{"compound": "F/H-terminated AlN(10-10) (one F per surface Al, one H per surface N)", "system": "etch step *NH + HI(g) → I (on 1 Al) + *NH-H (HI splitting its H-I bond), A_cell = 0.93 nm²", "method": "r2SCAN+rVV10", "remark": "charges from the smooth valence density", "Bader charge of the reacting Al atom at the transition state [e]": 2.42, "Bader charge of the reacting N atom at the transition state [e]": -1.91, "Bader charge of the reacting I atom at the transition state [e]": -0.52, "Bader charge of the reacting H atom at the transition state [e]": 0.34}